* BrCdLiTe (space group Pmn2_1), (120) face: r2SCAN specific surface energy 0.21 J/m2
* Ba8Ca2V6O25 (space group P3), (10-10) surface: r2SCAN (remark: perhaps lowered by a distortion) specific surface energy 0.65 J/m2
* Ac2SnO (space group Cmcm), (130) surface: r2SCAN specific surface energy 0.64 J/m2
* spinel Sc2Se4Zn, (310) face: r²SCAN+rVV10 specific surface energy 0.79 J/m2
* H4S2Ta5 (space group I4/mmm), (001) face: r2SCAN specific surface energy 0.22 J/m2
* L21 InPd2Ti, (110) face: r2SCAN specific surface energy 1.41 J/m2
* Ba6O25Sr4V6 (space group P1), (010) face: r2SCAN specific surface energy 0.66 J/m2
* In5La5O24Sr4Ta2 (space group P-1), (011) face: r2SCAN specific surface energy 1.12 J/m2
* Tl2WO4 (space group C2221), (110) surface: r²SCAN+rVV10 specific surface energy 0.28 J/m2
* Ho2InGe2 (space group P4/mbm), (211) surface: r2SCAN specific surface energy 0.90 J/m2
* Ag2KS4Sb (space group I-42m), (001) face: r²SCAN+rVV10 specific surface energy 0.31 J/m2
* Li3Mg2NbS8Zn2 (space group P-4), (110) face: r2SCAN specific surface energy 0.45 J/m2
* NaPd6SiSr (space group F-43m), (111) face: r2SCAN specific surface energy 1.14 J/m2
* GeNb3 (space group P4/mmm), (100) face: r2SCAN specific surface energy 1.68 J/m2
* Cd2Zn4(NH2)3F9 (space group Cmc21), (112) surface: r2SCAN (remark: perhaps lowered by a distortion) specific surface energy 0.45 J/m2
* Cu4La3Sn4 (space group Immm), (114) face: r2SCAN (remark: perhaps lowered by a distortion) specific surface energy 0.94 J/m2
* antiperovskite BiCa3N, (100) face: r2SCAN (remark: may be polar) specific surface energy 0.99 J/m2
* AlGaHfZn (space group Pmmm), (111) face: r2SCAN specific surface energy 1.46 J/m2
* ZrBr2 (space group P-1), (100) surface: r²SCAN+rVV10 specific surface energy 0.17 J/m2
* Ge2Rh2Tm3 (space group Pbcm), (210) face: r2SCAN specific surface energy 1.36 J/m2
* Mg3Co2Ga7 (space group C2/c), (100) surface, no spin: r2SCAN specific surface energy 1.02 J/m2
* Mg8Hg4Ti8O11 (space group P-3m1), (0001) surface: r2SCAN specific surface energy 0.24 J/m2
* C4NTi4W (space group Cmcm), (201) face: r2SCAN specific surface energy 3.48 J/m2
* InO6PaSr2 (space group P2_1/c), (112) face: r2SCAN specific surface energy 1.16 J/m2